Simulation summary

## Ga4B3Sb7 [R3m]
HSE results
remark: doubtful: it includes the strain energy of another functional's geometry
enthalpy of formation: 0.18 eV/atom

## monoclinic strontium pyroniobate (Sr2Nb2O7) [C2/m]
GGA-PBEsol results
enthalpy of formation: -2.98 eV/atom

## cubic Be5Co [F-43m]
HSE results
enthalpy of formation: -0.07 eV/atom

## tetragonal AlCuRh2 [P4/mmm]
optB88-vdW results
remark: doubtful: it includes the strain energy of another functional's geometry
enthalpy of formation: -0.51 eV/atom

## Ba2RuTaO6 [Fm-3m]
r²SCAN results
enthalpy of formation: -2.75 eV/atom

## cubic AlCZr3 [Pm-3m]
PET-OMat-S (machine-learned potential) results
enthalpy of formation: -0.56 eV/atom

## tetragonal Nb2NiSi2 [P4/mbm]
HSE results
enthalpy of formation: -0.61 eV/atom

## Ta2Ru2PtCo3 [C2/m]
HSE results
enthalpy of formation: -0.12 eV/atom

## tetragonal Ag2O5Se2Sr3Y2 [I4/mmm]
LDA results
remark: doubtful: it includes the strain energy of another functional's geometry
enthalpy of formation: -2.54 eV/atom

## cubic AsBaNa [F-43m]
PBEsol+D3(BJ) results
enthalpy of formation: -0.82 eV/atom

## monoclinic digallium tritelluride (Ga2Te3) [Cc]
HSE results
remark: doubtful: it includes the strain energy of another functional's geometry
enthalpy of formation: -0.41 eV/atom
lab value: Ga2Te3 (F-43m): formation enthalpy = -199 kJ/mol (298 K, calorimetry)

## K2AuBr3Cl [Amm2]
HSE results
enthalpy of formation: -1.22 eV/atom

## monoclinic CSn7 [Pm]
MACE-MPA-0 (machine-learned potential) results
enthalpy of formation: 0.32 eV/atom

## tetragonal BCuO2 [I-42d]
optB88-vdW results
enthalpy of formation: -1.68 eV/atom

## orthorhombic AgCsF4Rb2 [Imm2]
LDA results
enthalpy of formation: -2.34 eV/atom

## monoclinic CaI6MgTl2 [Pm]
r2SCAN+rVV10+SOC results
enthalpy of formation: -1.37 eV/atom